According to r2SCAN, Sn impurity at the bcc W Σ5 (310)[001] symmetric tilt GB (substituting for W, 6.3 solute atoms per nm²) (remark: the solute changed the boundary's structure) has a shortest tin-tungsten distance of 2.67 Å, a min. Sn-Sn interatomic distance, d_min of 3.17 Å, a Bader charge on the tin solute of -0.06 e and a change in grain boundary normal expansion with respect to the clean boundary of 0.27 Å.